{"compound": "ordered Ta0.5Nb0.5W", "space_group": "C2/m", "system": "ordered C2/m structure with 44% unlike-atom pairs", "method": "PET-OMAD-S (machine-learned potential)", "relative energy E_rel (reference: P2/m ordering) [meV atom⁻¹]": -1.601}
{"compound": "ordered PtS0.5Se1.5", "space_group": "P21/m", "method": "SevenNet-l3i5 (machine-learned potential)", "remark": "doubtful: it includes the strain energy of another functional's geometry", "relative energy E_rel (reference: P2/m ordering) [meV atom⁻¹]": -3.081}